Simulation summary

[r2SCAN+rVV10] Cs2TlBiCl6 [P2_1/c, No. 14]: electrons per atom (filled shells, Cs 5p) = 6.0, band centre from the valence band top (filled shells, Cs 5p) = -7.48 eV, electrons per atom (filled shells, Tl 6s) = 1.9, band centre from the valence band top (filled shells, Tl 6s) = -3.68 eV, electrons per atom (filled shells, Tl 6p) = 0.8, electrons per atom (filled shells, Bi 6s) = 2.0
[r²SCAN] La2Bi2OS4F [P-4m2, No. 115]: electrons per atom (filled shells, F 2p) = 5.4, band centre from the Fermi level (filled shells, F 2p) = -8.15 eV
[r²SCAN] Ba3Pt7B2 [R-3m]: electrons per atom (filled shells, Ba 5p) = 6.0, band centre from the Fermi level (filled shells, Ba 5p) = -13.60 eV, electrons per atom (filled shells, Pt 5d) = 9.1, band centre from the Fermi level (filled shells, Pt 5d) = -3.47 eV, electrons per atom (filled shells, B 2p) = 2.6, band centre from the Fermi level (filled shells, B 2p) = -5.12 eV
[r²SCAN] Ag3Zn3Ga [P-1, No. 2]: electrons per atom (filled shells, Ag 4d) = 9.9, band centre from the Fermi level (filled shells, Ag 4d) = -5.10 eV, electrons per atom (filled shells, Zn 3d) = 10, band centre from the Fermi level (filled shells, Zn 3d) = -7.88 eV, electrons per atom (filled shells, Ga 4s) = 1.4, band centre from the Fermi level (filled shells, Ga 4s) = -6.76 eV
[r²SCAN] Ba2Mg15Ag2 [R-3m, No. 166]: electrons per atom (filled shells, Ba 5p) = 6.0, band centre from the Fermi level (filled shells, Ba 5p) = -13.74 eV, electrons per atom (filled shells, Ag 4d) = 9.9, band centre from the Fermi level (filled shells, Ag 4d) = -4.66 eV
[r²SCAN] LuCdSn [I4/mmm]: electrons per atom (filled shells, Sn 5s) = 1.4, band centre from the Fermi level (filled shells, Sn 5s) = -7.64 eV, electrons per atom (filled shells, Sn 5p) = 3.3, band centre from the Fermi level (filled shells, Sn 5p) = -2.49 eV
[r2SCAN+U] FeHf(SO4)3 [Cc, No. 9]: electrons per atom (filled shells, O 2p) = 4.8, band centre from the valence band top (filled shells, O 2p) = -5.13 eV
[r2SCAN+rVV10] C8H8FNO2 [P2_1/c, No. 14]: electrons per atom (filled shells, C 2p) = 2.6, band centre from the valence band top (filled shells, C 2p) = -4.62 eV, electrons per atom (filled shells, H 1s) = 0.6, band centre from the valence band top (filled shells, H 1s) = -5.90 eV, electrons per atom (filled shells, O 2p) = 4.7, band centre from the valence band top (filled shells, O 2p) = -2.67 eV
[r²SCAN] LaAuSi2 [Cmcm, No. 63]: electrons per atom (filled shells, La 5d) = 2.2, band centre from the Fermi level (filled shells, La 5d) = -2.84 eV, electrons per atom (filled shells, La 4f) = 0.2, band centre from the Fermi level (filled shells, La 4f) = -1.92 eV, electrons per atom (filled shells, Au 5d) = 9.4, band centre from the Fermi level (filled shells, Au 5d) = -6.23 eV
[r2SCAN+rVV10] C12H24Br2N6S3Zn [R3, No. 146]: electrons per atom (filled shells, N 2p) = 3.8, band centre from the valence band top (filled shells, N 2p) = -5.61 eV, electrons per atom (filled shells, H 1s) = 0.6, band centre from the valence band top (filled shells, H 1s) = -5.88 eV, electrons per atom (filled shells, Zn 3d) = 10, band centre from the valence band top (filled shells, Zn 3d) = -5.50 eV
[r2SCAN+rVV10] C9H20Cl2N2O5Pt [P-1, No. 2]: electrons per atom (filled shells, N 2p) = 3.6, band centre from the valence band top (filled shells, N 2p) = -5.77 eV, electrons per atom (filled shells, H 1s) = 0.6, band centre from the valence band top (filled shells, H 1s) = -5.18 eV, electrons per atom (filled shells, Pt 5d) = 7.9, band centre from the valence band top (filled shells, Pt 5d) = -3.21 eV
[r²SCAN] SrSbO3 [P21/c]: electrons per atom (filled shells, Sb 5s) = 1.2, band centre from the valence band top (filled shells, Sb 5s) = -7.53 eV, electrons per atom (filled shells, Sb 5p) = 1.2, band centre from the valence band top (filled shells, Sb 5p) = -5.79 eV, electrons per atom (filled shells, O 2p) = 5.2, band centre from the valence band top (filled shells, O 2p) = -3.77 eV
[r2SCAN+rVV10] (SBr3)(AsF6) [P2_1/c, No. 14]: electrons per atom (filled shells, Br 4p) = 4.8, band centre from the valence band top (filled shells, Br 4p) = -1.45 eV, electrons per atom (filled shells, F 2p) = 5.6, band centre from the valence band top (filled shells, F 2p) = -3.19 eV
[r2SCAN+U] MnFe5(PO4)6 [P1, No. 1]: electrons per atom (filled shells, Mn 3d) = 4.9, band centre from the valence band top (filled shells, Mn 3d) = -3.66 eV, electrons per atom (filled shells, Fe 3d) = 5.6, band centre from the valence band top (filled shells, Fe 3d) = -6.65 eV, electrons per atom (filled shells, P 3p) = 1.0, band centre from the valence band top (filled shells, P 3p) = -5.85 eV
[r²SCAN] NpPt3 [P6_3/mmc, No. 194]: electrons per atom (filled shells, Np 6d) = 2.8, band centre from the Fermi level (filled shells, Np 6d) = -4.04 eV, electrons per atom (filled shells, Np 5f) = 3.9, band centre from the Fermi level (filled shells, Np 5f) = -1.71 eV, electrons per atom (filled shells, Pt 5d) = 8.9, band centre from the Fermi level (filled shells, Pt 5d) = -3.55 eV
[r²SCAN] La2Cu3Ag [Fmmm]: electrons per atom (filled shells, Ag 4d) = 9.7, band centre from the Fermi level (filled shells, Ag 4d) = -5.54 eV